| crystal | symmetry | case | theory | remark | result |
|---|---|---|---|---|---|
| Sn3PbSe4 | Pm-3m | neutral Se vacancy (next to 6 Sn), cell size N_atoms = 32 | DFT (PBE) | - | calculated gap between filled and empty levels 0.000 eV |
| ordered MoS0.5Te1.5 | P-3m1 | In atom occupying a Mo lattice site (next to 6 Te), 1 out of 12 | DFT-LDA | - | calculated gap between filled and empty levels 0.000 eV |
| gamma-lithium metaaluminate | - | Co atom occupying an Al lattice site, 1 out of 8 | HSE06 hybrid DFT | - | calculated gap between filled and empty levels 3.602 eV; net spin moment of the cell 4 μB; largest spin moment on one atom 2.930 μB |
| InAs | I-4m2 | Si substituting for As, under -3% of biaxial strain in the (001) plane, 1 in 16 | DFT (PBE) | - | calculated gap between filled and empty levels 0.000 eV |
| As2Te3 (arsenic(III) telluride) | C2/m | neutral Te vacancy (site 1 of 3), cell size N_atoms = 30 | r2SCAN+D3(BJ)-ATM | doubtful | calculated gap between filled and empty levels 0.071 eV |
| Li4Co3OF8 | Cm | Fe atom occupying a Co lattice site (site 2 of 3), 1 out of 9 | HSE03 | - | calculated gap between filled and empty levels 2.281 eV; net spin moment of the cell 28 μB; largest spin moment on one atom 3.438 μB |
| ordered GeS0.5Te0.5 | Pm | neutral Ge on the Te site, cell size N_atoms = 32 | DFT (PBE) | - | calculated gap between filled and empty levels 0.000 eV |
| SnSi2Ge3 | P2 | B atom occupying a Si lattice site (site 1 of 3), 1 out of 8 | DFT (PBEsol) | - | calculated gap between filled and empty levels 0.000 eV |
| Sn2Sb2Te5 | Cm | - | DFT (PBE) | - | calculated gap between filled and empty levels 0.000 eV |
| ordered In0.75Ga0.25As | P-43m | neutral In on the As site, cell size N_atoms = 32 | DFT (PBE) | doubtful: the moment doesn't fit the electron count, so bands are partly filled on this k-mesh | calculated gap between filled and empty levels 0.000 eV |
| ordered MoSe1.5Te0.5 | P3m1 | neutral native Te interstitial, cell size N_atoms = 24 | DFT-LDA | - | calculated gap between filled and empty levels 0.000 eV |
| LiC | Immm | neutral Li vacancy, 32-atom cell | PBE0 | - | calculated gap between filled and empty levels 0.000 eV; net spin moment of the cell 1 μB; largest spin moment on one atom 0.104 μB |
| InBNAs | P3m1 | - | TPSS | - | calculated gap between filled and empty levels 0.000 eV |
| Pb5SnS3Se3 | P1 | Cl substituting for S (next to 5 Pb and 1 Sn), 1 in 6 | SCAN | - | calculated gap between filled and empty levels 0.000 eV |
| layered perovskite potassium tetrafluoronickelate | - | Mg atom occupying a Ni lattice site, 1 out of 4 | r2SCAN meta-GGA | - | calculated gap between filled and empty levels 3.305 eV |
| In2AlN3 | P3m1 | Ge atom occupying a N lattice site (next to 4 In), 16.7% Ge doping | HSE06 hybrid DFT | doubtful: the moment doesn't fit the electron count, so bands are partly filled on this k-mesh | calculated gap between filled and empty levels 0.000 eV; net spin moment of the cell 0.520 μB; largest spin moment on one atom 0.105 μB |
| Pb2SnSe3 | P-3m1 | - | DFT-LDA | - | calculated gap between filled and empty levels 0.126 eV |
| HfTe2 (hafnium(IV) telluride) | - | Bi atom occupying a Te lattice site in a sheet, 1 out of 24 | DFT (PBE) | - | calculated gap between filled and empty levels 0.000 eV |
| TlAlPAs | P3m1 | Sn substituting for As (next to 1 Al and 3 Tl), 25% Sn | PBE+D3(BJ) | - | calculated gap between filled and empty levels 0.000 eV |
| Y3Sc2InN6 | Pmm2 | neutral N interstitial, 24-atom cell | DFT (PBEsol) | - | calculated gap between filled and empty levels 0.000 eV |
| BC2N | Pmm2 | neutral N-on-B antisite, 32-atom cell | DFT (PBEsol) | - | calculated gap between filled and empty levels 0.000 eV |
| Ga4ScAlAs6 | Cm | neutral As vacancy (site 4 of 6), cell size N_atoms = 36 | HSE06 hybrid DFT | - | calculated gap between filled and empty levels 0.387 eV; net spin moment of the cell 1 μB; largest spin moment on one atom 0.084 μB |
| Sc5Al2N7 | C2/m | C atom occupying a N lattice site (site 3 of 4), 7.14% C doping | DFT (PBE) | - | calculated gap between filled and empty levels 0.000 eV |
| ordered Na0.5Li0.5C | C2 | neutral C vacancy (site 3 of 3), cell size N_atoms = 24 | PBE0@PBE | - | calculated gap between filled and empty levels 2.564 eV; net spin moment of the cell 2 μB; largest spin moment on one atom 0.471 μB |
| ordered Sn0.1Si0.4Ge0.5 | I-4m2 | neutral F interstitial, cell size N_atoms = 30 | r2SCAN+rVV10 | - | calculated gap between filled and empty levels 0.000 eV |
| Tl2Ga2SSe3 | P3m1 | P atom occupying a Se lattice site (site 2 of 3), 16.7% P doping | HSEsol | - | calculated gap between filled and empty levels 0.000 eV |
| ordered Al0.5Ga0.5P | P-4m2 | neutral P on the Al site (site 1 of 2), cell size N_atoms = 24 | revPBE+D3 | - | calculated gap between filled and empty levels 0.000 eV |
| Ga2AlAs3 | Cm | neutral Ga on the Al site, cell size N_atoms = 30 | HSE06 hybrid DFT | - | calculated gap between filled and empty levels 1.502 eV |
| InGa2As3 | P3m1 | Si atom occupying a Ga lattice site (site 2 of 2), 1 out of 8 | DFT (PBE) | - | calculated gap between filled and empty levels 0.000 eV |
| tsumoite (bismuth monotelluride) | - | neutral Te vacancy (site 2 of 3), cell size N_atoms = 36 | PBE+D3 | - | calculated gap between filled and empty levels 0.114 eV |
| Ge3Sn2SiN8 | Pm | neutral Ge vacancy (site 3 of 3), cell size N_atoms = 28 | HSE06@PBE | - | calculated gap between filled and empty levels 0.616 eV; net spin moment of the cell 4 μB; largest spin moment on one atom 0.349 μB |
| SiO2 (silicon dioxide) | P6322 | neutral Cu interstitial, cell size N_atoms = 36 | HSEsol | - | calculated gap between filled and empty levels 1.459 eV; net spin moment of the cell 1 μB; largest spin moment on one atom 0.416 μB |